monoclinic Al2CaO4 (P21/m, monoclinic) | DD-r2SCANH | calculated energy gap 8.68 eV
monoclinic CH3ON5 (Cc, monoclinic) | the study of doping limits (r2SCAN+rVV10, against HSE06's band edges) | p-type Fermi level limit above E_v 2.67 eV
beta-AlNi | r2SCAN | volumetric mass density 6.06 g cm⁻³ | formation energy with respect to competing phases -57 meV atom⁻¹ | cohesive energy (E_coh) 4.80 eV atom⁻¹ | Fermi-level density of states 0.39 per eV per atom; vs experiment: density = 5.9 g/cm³ (B2)
trigonal AlSiTe3 (P-31m, trigonal) | optB86b-vdW | enthalpy of formation -0.26 eV atom⁻¹
Mg6HfS8 (Fm-3m) | HSE06 | calculated min. direct gap 3.40 eV
orthorhombic PbBe2Zr2 (Cmmm, orthorhombic) | r2SCAN | volume per atom 17.2 Å3/atom
monoclinic Ga5As3Te3 (Cm, monoclinic) | r2SCAN | incompressibility 49 GPa
HgSc16Ge7Se32 (P-43m) | HSEsol | volumetric mass density 4.67 g cm⁻³ | formation energy with respect to competing phases 82 meV atom⁻¹
CsCd4As3 (P4/mmm) | HSE06 | calculated min. direct gap 0.84 eV
trigonal SnCu16Ca7S16(01-11) slab (P-3m1, trigonal) | r2SCAN | surface energy per unit area 0.35 J/m2
hexagonal CrNi2Te3 (P63/mmc, hexagonal) | r2SCAN+rVV10 | enthalpy of formation -0.22 eV atom⁻¹
monoclinic GaKGeS4 (P21, monoclinic) | r2SCAN+rVV10 | volume per atom 25.8 Å3/atom
orthorhombic CaCTeO5 (Pbca, orthorhombic) | r2SCAN | elastic shear modulus 33 GPa | tensile modulus 83 GPa
trigonal HfLi2N2 (P-3m1, trigonal) | QSGW with the vertex | quasiparticle band gap from QSGW including vertex corrections 3.50 eV | smallest direct gap in vertex-corrected quasiparticle self-consistent GW 4.36 eV
BiSb3Te3S3 (Cm), (40-1) surface | r2SCAN+rVV10 | surface energy per unit area 0.26 J/m2
monoclinic Zr8C2O(111) slab (C2/m, monoclinic) | r2SCAN | work function φ 3.25 eV